Calculated properties

Task: estimate the LAK result for L12 Pt3In (Pm-3m).
Answer: density of states within about 0.2 eV of the Fermi energy 0.693 states/eV per atom and mean Fermi velocity ⟨vF⟩ 4.326 10⁵ m/s

Q: What does r2SCAN give for Li5Mn7O12 (C2)?
A: The net magnetization is 1.25 μ_B/atom.

Task: estimate the PBEsol result for monoclinic sodium hydroxide (-2% equibiaxial strain in (001)).
Answer: lowest zone-center optical phonon frequency (negative if imaginary) -366.9 cm-1, direction-averaged optical dielectric constant 2.437 and mean long-wavelength refractive index 1.561
In experiments on unstrained NaOH (orthorhombic, Cmcm), the refractive index is 1.472 (at 589 nm, greatest principal value).

Q: What does r²SCAN+rVV10 give for ReNbTe₄ (P3m1)?
A: The net magnetization is 0.22 μ_B/atom.